DFT results

r2SCAN+rVV10 predicts that the ligand transfer F* + AlCl(CH3)2 → CH3* + AlFCl(CH3), which hands CH3 to the added Hf atom (originally bonded to 6 F) on HfF4(100) + 1 HfF4 unit (1.52 nm² supercell) has a r(C-Hf) at the TS, bond formed of 2.26 angstrom, a r(Al-F) at the TS, bond formed of 1.86 angstrom, an aluminum-carbon distance in the transition-state geometry, for the bond that breaks of 2.42 angstrom, a fluorine-hafnium distance in the transition-state geometry, for the bond that breaks of 2.45 angstrom and a lower bound on ν‡, the imaginary frequency at the saddle point of 44 cm⁻¹.